DFT results

cubic Laves phase Mg2La by PBE → DOS within ~0.4 eV of E_F 1.034 states/eV per atom, structural energy difference relative to the Cmcm form -92.04 meV atom⁻¹